[PBE0] F6 In1 Li1 Rb2 (Fm-3m): formation enthalpy = -2.88 eV atom⁻¹
[an optimally tuned hybrid (PBE-based, with a spin-orbit correction)] I2 Sr1 (P-3m1): calculated difference between the minimum direct gap and the fundamental gap with the optimally tuned hybrid functional = 0.38 eV
[a study of an altermagnet's splitting in HSE06 (with r2SCAN's k-mesh correction)] Mg1 Mn2 O4 (I41/amd) (remark: from a coarse k-mesh): mean AM spin splitting at the HSE06 level = 0.085 eV
[r2SCAN] Ag1 Bi1 S2 (P3121): density = 6.79 g/cc, decomposition energy (negative if stable) = -2 meV per atom, cohesive energy = 3.09 eV atom⁻¹ [experimental value: Ag1 Bi1 S2 (matildite, P-3m1): density 6.9 g/cm³ (specific gravity of mineral)]
[r2SCAN] Al2 Rh2 V1 (P4mm): formation enthalpy = -0.93 eV atom⁻¹
[r2SCAN] Ba5 Pb2 Pd1 (Fmmm): formation enthalpy = -0.63 eV atom⁻¹
[PBEsol] In1 O5 Ra2 Y1 (Ima2): formation enthalpy = -2.58 eV atom⁻¹
[r2SCAN+rVV10] Cd2 Se4 Sn1 (P1): formation enthalpy = -0.57 eV atom⁻¹
[r2SCAN+U+rVV10] Fe(OH)3·H2O (Pc): largest atom-resolved magnetic moment = 4.00 μB, saturation magnetic polarisation J_s = 0.00 T, FM stabilisation energy against the most favourable competing order = -95 meV per magnetic atom
[PBEsol] La3 Sc4 Th4 (I4/mmm): density = 8.00 g/cc, DOS at the Fermi level = 1.61 per eV per atom
[r2SCAN+U] O8 V7 (C2): formation enthalpy = -2.25 eV atom⁻¹
[r2SCAN] B2 Co4 Mn1 Nb3 (P4/mbm): total magnetic moment per atom = 0.39 Bohr magnetons per atom
[r2SCAN] Ag2 Si1 Te4 Tl1 (I-42m): density = 6.46 g/cc, cohesive energy = 2.85 eV atom⁻¹, DOS at the Fermi level = 0.33 per eV per atom
[r2SCAN+rVV10] Br1 O1 Tl1 (R-3m), orbitals: Br O Tl: monolayer VBM Tl(p) fraction = 0.0 %, monolayer CBM Br(s) fraction = 2 %, relative Br-p weight at the conduction band edge of the isolated layer = 46 %, monolayer CBM O(s) fraction = 6 %, relative O-p weight at the conduction band edge of the isolated layer = 5 %, monolayer CBM Tl(s) fraction = 40 %
[PBE] Nb3 Ni5 Sb5 (C2): formation enthalpy = -0.31 eV atom⁻¹
[PBEsol] stibivanite (VSb2O5) (C2/c): largest hopping integral in the frontier d bands = 0.154 eV, frontier d-level spread = 0.00 eV, W (frontier d band) = 0.74 eV, dimensionality of the strong-hopping network = 1
[PBEsol+DMFT at 600 K with a fixed double counting, paramagnetic] Be3 Fe1 (Pm-3m), double counting: fixed, kelvin: 600: DMFT spectral gap in the paramagnetic state = 0.0 eV, DMFT mass enhancement = 2.6, γ_DMFT per f.u. = 26.5 mJ/(mol K²), maximum persistent local magnetic moment along one axis in the paramagnetic state (DMFT) = 0.9 μB, largest instantaneous local magnetic moment along one axis from DMFT = 1.71 μB
[r2SCAN] As3 Na1 Zn4 (R-3m): formation enthalpy = -0.36 eV atom⁻¹
[r2SCAN] ordered Ga0.75Al1.25O3 (R3): cell volume per atom = 8.9 A^3/atom
[r2SCAN] Li1 Ni3 O6 (R3): calculated band gap E_g = 0.00 eV
[PBE] Pd1 Si1 Ta1 (Pnma): density = 11.48 g/cc, decomposition energy (negative if stable) = 27 meV per atom, cohesive energy = 6.08 eV atom⁻¹, DOS at the Fermi level = 0.56 per eV per atom
[r2SCAN+rVV10] I3 Mo1 O1 (P42/mnm): formation enthalpy = -0.78 eV atom⁻¹
[r2SCAN] LuCuO2 (P63/mmc): electronic contribution to the dielectric constant from r2SCAN = 4.80
[HSE06] LiNb3Br4 (P-1): calculated minimum direct band gap = 1.93 eV